DFT results

compound & case & functional & remark & result \\
\hline
isolated system of one neutral germanium atom and one neutral rubidium atom & lowest electronic state found, relative to the separated-atom limit & scalar-relativistic PBE0 & not checked against measurements & pair potential V(r) at r = 0.7 Å 594.3 eV; pair potential V(r) at r = 0.8 Å 351.7 eV; pair potential V(r) at r = 0.9 Å 221.1 eV; pair potential V(r) at r = 1 Å 145.1 eV; pair potential V(r) at r = 1.1 Å 97.51 eV; pair potential V(r) at r = 1.2 Å 66.19 eV \\
isolated system of one neutral silicon atom and one neutral selenium atom & lowest electronic state found, relative to the separated-atom limit & scalar-relativistic ωB97M-V & not checked against measurements & pair potential V(r) at r = 1.1 Å 53.48 eV; pair potential V(r) at r = 1.2 Å 34.04 eV; pair potential V(r) at r = 1.3 Å 20.29 eV; pair potential V(r) at r = 1.4 Å 10.72 eV; pair potential V(r) at r = 1.5 Å 4.223 eV; pair potential V(r) at r = 1.6 Å -0.049 eV \\
an isolated pair of neutral Re and Au atoms & lowest electronic state found, relative to the separate atoms & scalar-relativistic Hartree-Fock & not checked against measurements & pair potential V(r) at r = 1 Å 321.8 eV \\
isolated system of one neutral indium atom and one neutral thallium atom & lowest electronic state found, relative to the separated-atom limit & scalar-relativistic r2SCAN & not checked against measurements & pair potential V(r) at r = 0.9 Å 527.7 eV; pair potential V(r) at r = 1 Å 337.1 eV; pair potential V(r) at r = 1.1 Å 220.3 eV \\
an isolated pair of neutral Rb and Ta atoms & lowest electronic state found, relative to the separate atoms & scalar-relativistic MP2 & not checked against measurements; lacks spin-orbit coupling, which matters here & pair potential V(r) at r = 1.1 Å 143.8 eV; pair potential V(r) at r = 1.2 Å 94.73 eV; pair potential V(r) at r = 1.3 Å 63.57 eV; pair potential V(r) at r = 1.4 Å 42.45 eV; pair potential V(r) at r = 1.5 Å 28.46 eV; pair potential V(r) at r = 1.6 Å 19.10 eV \\
isolated system of one neutral boron atom and one neutral cobalt atom & lowest electronic state found, relative to the separated-atom limit & scalar-relativistic PBE0 & not checked against measurements & pair potential V(r) at r = 1.4 Å -1.353 eV \\
isolated system of one neutral arsenic atom and one neutral indium atom & lowest electronic state found, relative to the separated-atom limit & scalar-relativistic CCSD(T) & not checked against measurements & pair potential V(r) at r = 1.3 Å 44.87 eV; pair potential V(r) at r = 1.4 Å 28.82 eV; pair potential V(r) at r = 1.5 Å 18.39 eV; pair potential V(r) at r = 1.6 Å 11.51 eV; pair potential V(r) at r = 1.8 Å 3.884 eV; pair potential V(r) at r = 2 Å 0.651 eV \\
isolated system of one neutral hydrogen atom and one neutral magnesium atom & lowest electronic state found, relative to the separated-atom limit & scalar-relativistic PBE0 & not checked against measurements & pair potential V(r) at r = 0.25 Å 199.6 eV; pair potential V(r) at r = 0.3 Å 134.9 eV; pair potential V(r) at r = 0.35 Å 95.95 eV; pair potential V(r) at r = 0.4 Å 71.33 eV; pair potential V(r) at r = 0.45 Å 55.05 eV; pair potential V(r) at r = 0.5 Å 43.74 eV \\
isolated system of one neutral lithium atom and one neutral vanadium atom & lowest electronic state found, relative to the separated-atom limit & scalar-relativistic r2SCAN & not checked against measurements & pair potential V(r) at r = 0.3 Å 695.3 eV; pair potential V(r) at r = 0.35 Å 476.4 eV; pair potential V(r) at r = 0.4 Å 337.0 eV; pair potential V(r) at r = 0.45 Å 246.0 eV \\
isolated system of one neutral manganese atom and one neutral germanium atom & lowest electronic state found, relative to the separated-atom limit & scalar-relativistic CCSD(T) & not checked against measurements & pair potential V(r) at r = 1.8 Å 1.801 eV; pair potential V(r) at r = 2 Å -0.199 eV; pair potential V(r) at r = 2.2 Å -1.002 eV \\
isolated system of one neutral beryllium atom and one neutral cadmium atom & lowest electronic state found, relative to the separated-atom limit & scalar-relativistic LDA & not checked against measurements & pair potential V(r) at r = 2.6 Å -0.330 eV \\
an isolated pair of neutral Ga and Bi atoms & lowest electronic state found, relative to the separate atoms & scalar-relativistic r2SCAN & not checked against measurements & pair potential V(r) at r = 0.35 Å 8920.2 eV; pair potential V(r) at r = 0.4 Å 6156.8 eV; pair potential V(r) at r = 0.45 Å 4361.1 eV; pair potential V(r) at r = 0.5 Å 3117.4 eV; pair potential V(r) at r = 0.6 Å 1654.3 eV; pair potential V(r) at r = 0.7 Å 945.6 eV \\
isolated system of one neutral barium atom and one neutral lead atom & lowest electronic state found, relative to the separated-atom limit & scalar-relativistic PBE0 & not checked against measurements; lacks spin-orbit coupling, which matters here & pair potential V(r) at r = 1.2 Å 169.5 eV; pair potential V(r) at r = 1.3 Å 115.6 eV; pair potential V(r) at r = 1.4 Å 80.07 eV; pair potential V(r) at r = 1.5 Å 55.88 eV; pair potential V(r) at r = 1.6 Å 39.08 eV; pair potential V(r) at r = 1.8 Å 18.84 eV \\
isolated system of one neutral potassium atom and one neutral xenon atom & lowest electronic state found, relative to the separated-atom limit & scalar-relativistic r2SCAN & not checked against measurements & pair potential V(r) at r = 0.25 Å 10513.1 eV; pair potential V(r) at r = 0.3 Å 6869.4 eV; pair potential V(r) at r = 0.35 Å 4637.3 eV; pair potential V(r) at r = 0.4 Å 3264.1 eV; pair potential V(r) at r = 0.45 Å 2382.5 eV; pair potential V(r) at r = 0.5 Å 1790.2 eV \\
isolated system of one neutral molybdenum atom and one neutral iridium atom & lowest electronic state found, relative to the separated-atom limit & scalar-relativistic LDA & not checked against measurements; lacks spin-orbit coupling, which matters here & pair potential V(r) at r = 1.8 Å -4.293 eV; pair potential V(r) at r = 2 Å -6.121 eV \\
isolated system of one neutral tantalum atom and one neutral platinum atom & lowest electronic state found, relative to the separated-atom limit & scalar-relativistic PBE0 & not checked against measurements & pair potential V(r) at r = 1 Å 288.8 eV \\
isolated system of one neutral argon atom and one neutral xenon atom & lowest electronic state found, relative to the separated-atom limit & scalar-relativistic r2SCAN & this method missed its lab check on noble gases' repulsion below 80 eV & pair potential V(r) at r = 2 Å 8.904 eV; pair potential V(r) at r = 2.2 Å 4.980 eV; pair potential V(r) at r = 2.4 Å 2.723 eV; pair potential V(r) at r = 2.6 Å 1.451 eV; pair potential V(r) at r = 2.8 Å 0.749 eV; pair potential V(r) at r = 3 Å 0.372 eV \\
free pair of neutral bismuth atoms & lowest electronic state found, relative to the separated-atom limit & scalar-relativistic PBE0 & not checked against measurements & pair potential V(r) at r = 0.45 Å 8760.3 eV; pair potential V(r) at r = 0.5 Å 6181.1 eV; pair potential V(r) at r = 0.6 Å 3349.7 eV; pair potential V(r) at r = 0.7 Å 1949.0 eV; pair potential V(r) at r = 0.8 Å 1181.2 eV; pair potential V(r) at r = 0.9 Å 737.3 eV \\
isolated system of one neutral palladium atom and one neutral iridium atom & lowest electronic state found, relative to the separated-atom limit & scalar-relativistic ωB97M-V & not checked against measurements & pair potential V(r) at r = 0.4 Å 7933.2 eV; pair potential V(r) at r = 0.45 Å 5493.2 eV; pair potential V(r) at r = 0.5 Å 3904.2 eV; pair potential V(r) at r = 0.6 Å 2126.3 eV; pair potential V(r) at r = 0.7 Å 1218.8 eV; pair potential V(r) at r = 0.8 Å 708.4 eV \\
isolated system of one neutral helium atom and one neutral lead atom & lowest electronic state found, relative to the separated-atom limit & scalar-relativistic ωB97M-V & not checked against measurements; lacks spin-orbit coupling, which matters here & pair potential V(r) at r = 0.6 Å 169.4 eV; pair potential V(r) at r = 0.7 Å 104.5 eV; pair potential V(r) at r = 0.8 Å 66.62 eV; pair potential V(r) at r = 0.9 Å 43.09 eV; pair potential V(r) at r = 1 Å 28.08 eV; pair potential V(r) at r = 1.1 Å 18.44 eV \\
isolated system of one neutral manganese atom and one neutral strontium atom & lowest electronic state found, relative to the separated-atom limit & scalar-relativistic r2SCAN & not checked against measurements & pair potential V(r) at r = 1.2 Å 44.66 eV; pair potential V(r) at r = 1.3 Å 28.55 eV; pair potential V(r) at r = 1.4 Å 18.38 eV; pair potential V(r) at r = 1.5 Å 12.04 eV; pair potential V(r) at r = 1.6 Å 7.910 eV; pair potential V(r) at r = 1.8 Å 3.516 eV \\
isolated system of one neutral oxygen atom and one neutral cadmium atom & lowest electronic state found, relative to the separated-atom limit & scalar-relativistic CCSD(T) & not checked against measurements & pair potential V(r) at r = 1.1 Å 33.81 eV; pair potential V(r) at r = 1.2 Å 20.18 eV; pair potential V(r) at r = 1.3 Å 11.54 eV; pair potential V(r) at r = 1.4 Å 6.119 eV; pair potential V(r) at r = 1.5 Å 2.796 eV; pair potential V(r) at r = 1.6 Å 0.846 eV \\
an isolated pair of neutral Ge and Bi atoms & lowest electronic state found, relative to the separate atoms & scalar-relativistic ωB97M-V & not checked against measurements; lacks spin-orbit coupling, which matters here & pair potential V(r) at r = 1.8 Å 4.550 eV; pair potential V(r) at r = 2 Å 0.110 eV; pair potential V(r) at r = 2.2 Å -1.555 eV \\
isolated system of one neutral neon atom and one neutral lutetium atom & lowest electronic state found, relative to the separated-atom limit & scalar-relativistic CCSD(T) & not checked against measurements & pair potential V(r) at r = 1.3 Å 21.37 eV; pair potential V(r) at r = 1.4 Å 13.90 eV; pair potential V(r) at r = 1.5 Å 9.018 eV; pair potential V(r) at r = 1.6 Å 5.863 eV; pair potential V(r) at r = 1.8 Å 2.565 eV; pair potential V(r) at r = 2 Å 1.243 eV \\
isolated system of one neutral helium atom and one neutral zinc atom & lowest electronic state found, relative to the separated-atom limit & scalar-relativistic ωB97M-V & not checked against measurements & pair potential V(r) at r = 2 Å 0.637 eV; pair potential V(r) at r = 2.2 Å 0.375 eV; pair potential V(r) at r = 2.4 Å 0.216 eV; pair potential V(r) at r = 2.6 Å 0.121 eV; pair potential V(r) at r = 2.8 Å 0.065 eV; pair potential V(r) at r = 3 Å 0.034 eV \\
isolated system of one neutral ruthenium atom and one neutral thallium atom & lowest electronic state found, relative to the separated-atom limit & scalar-relativistic ωB97M-V & not checked against measurements & pair potential V(r) at r = 0.9 Å 459.0 eV; pair potential V(r) at r = 1 Å 288.4 eV \\
isolated system of one neutral iron atom and one neutral tungsten atom & lowest electronic state found, relative to the separated-atom limit & scalar-relativistic MP2 & not checked against measurements; lacks spin-orbit coupling, which matters here; less sure, as one determinant describes the pair poorly; far from CCSD(T), as second order isn't enough & pair potential V(r) at r = 1.5 Å -2.447 eV \\
an isolated pair of neutral Se and Ir atoms & lowest electronic state found, relative to the separate atoms & scalar-relativistic r2SCAN & not checked against measurements; lacks spin-orbit coupling, which matters here & pair potential V(r) at r = 1.8 Å -0.918 eV; pair potential V(r) at r = 2 Å -3.750 eV \\
isolated system of one neutral oxygen atom and one neutral gold atom & lowest electronic state found, relative to the separated-atom limit & scalar-relativistic r2SCAN & not checked against measurements & pair potential V(r) at r = 1.1 Å 34.76 eV; pair potential V(r) at r = 1.2 Å 18.97 eV; pair potential V(r) at r = 1.3 Å 9.328 eV; pair potential V(r) at r = 1.4 Å 3.596 eV; pair potential V(r) at r = 1.5 Å 0.321 eV; pair potential V(r) at r = 1.6 Å -1.437 eV \\
isolated system of one neutral cadmium atom and one neutral lanthanum atom & lowest electronic state found, relative to the separated-atom limit & scalar-relativistic LDA & not checked against measurements & pair potential V(r) at r = 2.4 Å 0.463 eV; pair potential V(r) at r = 2.6 Å -0.312 eV; pair potential V(r) at r = 2.8 Å -0.615 eV; pair potential V(r) at r = 3 Å -0.669 eV \\
isolated system of one neutral lithium atom and one neutral thallium atom & lowest electronic state found, relative to the separated-atom limit & scalar-relativistic CCSD(T) & not checked against measurements; lacks spin-orbit coupling, which matters here & pair potential V(r) at r = 0.7 Å 152.6 eV; pair potential V(r) at r = 0.8 Å 97.51 eV; pair potential V(r) at r = 0.9 Å 63.03 eV; pair potential V(r) at r = 1 Å 41.33 eV; pair potential V(r) at r = 1.1 Å 27.60 eV; pair potential V(r) at r = 1.2 Å 18.76 eV \\
isolated system of one neutral chromium atom and one neutral xenon atom & lowest electronic state found, relative to the separated-atom limit & scalar-relativistic Hartree-Fock & not checked against measurements & pair potential V(r) at r = 2.2 Å 2.883 eV; pair potential V(r) at r = 2.4 Å 1.594 eV; pair potential V(r) at r = 2.6 Å 0.943 eV; pair potential V(r) at r = 2.8 Å 0.597 eV; pair potential V(r) at r = 3 Å 0.399 eV; pair potential V(r) at r = 3.25 Å 0.252 eV \\